Simulation summary

| Formula | System | Method | Remark | Intrinsic coercive field from max. dE/dP along the path, forward switching [MV/cm] | E_c (intrinsic, max. path slope, backward) [MV/cm] |
|---|---|---|---|---|---|
| Zr-doped polar orthorhombic (Pca2_1) HfO2 with Zr on 75% of cation sites, the dopants filling adjacent cation planes normal to the polar phase's c axis in turn | stress-free Zr24Hf8O64 supercell, uniform polarization switching with interchange of the polar and nonpolar layers | r2SCAN | the same calculation in r2SCAN+rVV10 missed its lab check; another path to the same state is lower; real films switch at far lower fields | 13.6 | 13.7 |